DFT results

With LAK, we obtain for HfSi3C4 (#156) (remark: doubtful) an electron effective mass of 0.85 m₀.

Calculations on Ga2AlP2Sb (Imm2) with r²SCAN yield an electron effective mass of 0.23 m₀.

With LDA, we obtain for ScGaAlN3 (scandium gallium aluminum nitride) (#44) a volume per atom of 9.5 A^3/atom.

With rev-vdW-DF2, we obtain for Ge2Sn5C5 (#156) a density of electronic states g(E) within roughly 0.4 eV on either side of the Fermi level of 0.314 states/eV per atom.